Crystal  Method  Remark  Hopping rate per path along the step edge, at its foot, at 25 °C [s⁻¹]  Hopping rate per path along the step edge, at its foot, at 100 °C [s⁻¹]  Hopping rate per path along the step edge, at its foot, at 250 °C [s⁻¹]  Hopping rate per path along the step edge, at its foot, at 400 °C [s⁻¹]
isolated Ta adatom at the A step of stepped Pd(111) (square microfacet)  transition-state theory on RPBE with PBEsol's prefactor  the same calculation in r2SCAN+rVV10 missed its lab check on barriers; the adatom is metastable, as it's lower once it enters or rearranges the surface; the slab's magnetism may be an artefact  0.031  20  33000  2e+06